## alpha-BiI, starting from C2/m structure 2
PET-OMat-S (machine-learned potential) results
remark: doubtful: it includes the strain energy of another functional's geometry
energy relative to the C2/m (form 1) structure: 4.43 meV/atom